{"formula": "SiO2 layer on the 4H-SiC(1-100) surface", "case": "added Si atom (bonded to 1 O at 1.65 Å and 3 Si at 2.23 to 2.25 Å; 0.2 Å into the amorphous SiO2 from the interface) at Si on C's site (charge 0; 0.2 Å into the amorphous SiO2 from the interface) in a stack", "xc": "HSE06 ΔSCF", "remark": "atoms' shifts narrowly missed their lab check; one small model of the interface; the frozen core made Si's shifts 12% too large in test molecules; includes this model's interface dipole", "Si 2p CLS vs. the mean BE inside defect-free 4H-SiC [eV]": -1.17}